* CaAl2S4 (Fddd): DFT-HSE06 enthalpy of formation -1.57 eV atom⁻¹
* Hg2SnSiP4 (I-42m, no. 121): DFT-HSE06 calculated Eg (direct) 0.53 eV, bandgap calculated with spin–orbit coupling (SOC) 0.51 eV, ρ_calc 6.03 g/cm3, energy above the convex hull of competing phases 51 meV/atom
* (010) Mg2CdSe3 surface (Cmc21, no. 36): r2SCAN+rVV10 surface energy 0.53 J m-2
* V3B2 (P4/mbm, no. 127), Mg_i: DFT-r2SCAN (remark: with one B atom pushed out of its site) insertion voltage for a single Mg atom -4.29 V, relaxation volume of one Mg interstitial 21.2 Å³